Formula, Symmetry, System, Method, Remark, Result
a-InGaZnO₄ at a low density of 5.53 g/cm³, -, "O vacancy (charge +1; the missing O was bonded to 3 In and 1 Ga; nearest metals In at 1.7 Å, Ga at 2.0 Å, In at 2.5 Å, In at 2.5 Å and Zn at 3.3 Å)", HSE06, not checked against measurements; a learned potential made the glass, energy relative to the mean of the two neighbouring charge states (positive if this form is never stable) 0.67 eV
single gas-phase pair of neutral Ca and Hf atoms, -, in the lowest electronic state located, scalar-relativistic r2SCAN, -, energy of the next electron configuration found above the lowest (2.8 Å apart) 0.13 eV
amorphous In-Zn oxide (In:Zn = 1:5), -, "O atom (neighbours Zn at 1.97 Å (which has 3 O), Zn at 1.97 Å (4 O), Zn at 1.98 Å (4 O), In at 2.13 Å (5 O); 3.66 Å from the defect) at an O vacancy holding one H (charge +1; as H on metal; the missing O was bonded to 1 In and 3 Zn; nearest metals Zn at 1.9 Å, Zn at 2.0 Å, In at 2.4 Å, Zn at 2.8 Å and Zn at 3.1 Å)", r2SCAN ΔSCF, "not checked against measurements; a learned potential made the glass; without the cell's charged background, about 0.2 eV higher per unit of positive charge", core-level O 1s binding-energy shift (relative to its element's mean in the defect-free film) 0.62 eV
the reaction Rh(acac)(cod)* → Rh(cyclo[CH2CH2CHCHCH2CHCHCH])(acac)* + H* on Rh(111) precovered with 5.7 NH per nm², -, "1.57 nm² cell, acac: acetylacetonate, cod: 1,5-cyclooctadiene", RPBE//rev-vdW-DF2, it binds differently on the clean surface, "energy of the transition state less that on the clean surface, both relative to the gas 2.67 eV"
indium nitride, -, "C_N, atoms exchanged with reservoirs of the pure elements", HSE06, an unsure finite-size correction; not checked against measurements, formation energy with Fermi level in mid gap 3.42 eV; most stable charge with Fermi level in mid gap 0.00 e; formation energy with Fermi level at valence band top (charge 0) 3.42 eV; formation energy with Fermi level at valence band top (charge -1) 3.93 eV
Al(Me-amd)(CH3)2 adsorbed on Ru(0001), -, "Me-amd: N,N'-dimethylacetamidinate", r2SCAN+rVV10//rev-vdW-DF2, "the same calculation in rev-vdW-DF2 missed its lab check on binding energies; a bond is so stretched that an adsorbate may be little more than its pieces; some starts fell apart, so it may be short-lived", harmonic free energy of adsorption at 10 Pa (200 °C) -1.46 eV; harmonic free energy of adsorption at 10 Pa (300 °C) -1.10 eV; harmonic free energy of adsorption at 10 Pa (400 °C) -0.74 eV
non-crystalline SiO₂ carrying 4.1 Si-CH₃ terminations per nm² of surface, -, "C atom (bonded to 2 H, C and Al; one of 3 alike) of intact adsorbed AlEt3, θ = 0.69 nm⁻²", PBEsol ΔSCF on r2SCAN+rVV10 geometries, "not checked against measurements; one small patch, and a learned potential made the glass; at best metastable, as a reacted form is lower", "core-level C 1s binding-energy shift (relative to C bonded to 2 H, C and Al in gaseous AlEt3) -1.75 eV"
H-terminated Si(110) (one H per surface Si atom), -, "etch step (*Si)(*SiH)2SiH + H2O(g) + H2O(g) → (*Si)(*SiH)SiH(OH) + *SiH2 + H2O(g) (H2O breaking the Si-Si chain bond, with a second H2O as the proton's relay), in-plane cell area of 1.25 nm²", r2SCAN+rVV10, "its k-points omit Γ, so the gap may be too wide", "lowest unoccupied level of the slab (after the step, with any gaseous product gone, relative to vacuum) -3.36 eV"
dissociative ionization of gas-phase SnF₂(OH) by electron impact to give SnF(OH)⁺ + F + 2e⁻, -, -, B2GP-PLYP-D3(BJ)//ωB97X-D3(BJ), not checked against measurements, thermochemical threshold energy at 0 K 12.88 eV
aqueous-phase reaction between NH₂OH and Ge(OH)₃(OGe(OH)₃) producing Ge(OH)₃(ONH₂) and Ge(OH)₄, -, "un-ionized molecules at 1 M in pure water, without explicit solvation", DLPNO-CCSD(T)/CBS//B3LYP-D4 plus ωB97M-V/SMD solvation, checked against only a few measurements, Gibbs energy of reaction at 25 °C 6.0 kJ/mol
"ZrO₂:Gd,Ti (P21/c monoclinic), Gd on 6.25% and Ti on 3.12% of cation sites, compensating vacancies on 1.56% of O sites", -, "zero pressure, one Zr₂₉Gd₂TiO₆₃ SQS", HSE06, not checked against measurements; 4f levels left out, calculated band gap (counting any defect levels) 4.47 eV
amorphous In-Ga-Zn oxide (In:Ga:Zn = 1:1:4), -, "In atom (with a share of the trapped electrons; neighbours O at 2.12, 2.16, 2.29 and 2.36 Å; nearest metal Zn at 2.80 Å; 4.91 Å from the defect) at an O vacancy holding one H (charge -1; as H on metal; the missing O was bonded to 4 Zn; nearest metals Zn at 1.9 Å, Zn at 2.1 Å, Zn at 2.1 Å, Zn at 2.8 Å and Zn at 3.0 Å)", r2SCAN, "not checked against measurements; a learned potential made the glass; it may ionize in a larger cell; metals trap two of the electrons, and in HSE06 such forms are almost never as stable as charge +1; without the cell's charged background, about 0.2 eV higher per unit of positive charge; with the core hole its sign may differ", initial-state In 1s binding-energy shift (relative to its element's mean in the defect-free film) 0.03 eV; initial-state In 1s binding-energy shift (relative to the same atom without the defect) 0.38 eV
the aqueous cleavage of the Si-N bond of Si(OSi(OH)3)(OH)2-NHSiH3 (a cluster model of nitride with silica on it) by HF2⁻, -, "3 further explicit waters, etchant at 1 mol/L, associative path", LC-ωPBE-D3(BJ)/SMD//B3LYP-D4, this method missed its lab check; the change with temperature is unreliable; ωB97M-V's Si-N barriers are far below those from measured etch rates, "log10 of the Eyring rate per bond in s⁻¹ (80 °C, 1 mol/L of etchant) 4.2"
gas-phase conversion of NbF₅ to NbF₄I via protonolysis by HI with release of HF, -, -, ωB97X-D3(BJ), -, Nb-I distance (new bond in the first product) 2.59 Å; Nb-I Mayer bond order (new bond in the first product) 1.23; Hirshfeld charge on the Nb in the first product 0.98 e; H-F distance (new bond in the second product) 0.93 Å; H-F Mayer bond order (new bond in the second product) 0.97
gaseous ZnMe2(thf), -, name: dimethyl(tetrahydrofuran)zinc, B2GP-PLYP-D3(BJ)//ωB97X-D3(BJ), not checked against measurements, vertical ionization energy 8.68 eV; adiabatic ionization energy 7.58 eV
2H-MoSe2, P63/mmc, Cl on Se's site, DD-RSH-CAM, not converged with the cell's size; this method missed its lab check on levels, emission width at 300 K (hole capture at charge 0) 0.22 eV